DFT results

When a neutral Au-on-Al antisite in MgScAu4Al2 (space group R-3m) (32-atom cell) is calculated with HISS, the density of states N(E) averaged over approximately EF ± 0.4 eV is 0.311 states/eV per atom. We ran optB88-vdW on a lithia(010) slab (space group Pnma) (7.7 Å film) and found that its CBM depth below vacuum is 1.56 eV. When Ca2IrPd3Sn4 (space group P-4m2) is calculated with SOGGA, the density of states N(E) averaged over approximately EF ± 0.4 eV is 0.470 states/eV per atom. We ran rMS-RPBEl on the (110) surface of Mg5ZnGa4 (space group P4/mmm) (9.3 Å film) and found that its density of states N(E) averaged over approximately EF ± 0.2 eV is 0.390 states/eV per atom.